Compound & Space group & System & Method & Near-Fermi-level density of states (DOS, window half-width ≈ 0.4 eV) [states/eV per atom] \\
\hline
hexagonal HfNi$_6$Ge$_4$ & P$\bar{6}$m2 & neutral germanium-site vacancy (6-fold site), periodic cell with 33 atoms & r2SCAN meta-GGA & 0.529 \\